First-principles data

amorphous InGaZnO4, O atom (bonded to 1 In, 1 Ga and 2 Zn; 3.97 Å from the defect) at an O vacancy (charge +2; the missing O was bonded to 2 Ga and 1 Zn; nearest metals Ga at 2.1 Å, Zn at 2.2 Å, Ga at 2.6 Å, Zn at 3.0 Å and In at 3.2 Å) | DFT (r2SCAN) (remark: such values missed their lab check; a learned potential made the glass) | C_Q(¹⁷O) -2.96 MHz | EFG asymmetry parameter η 0.33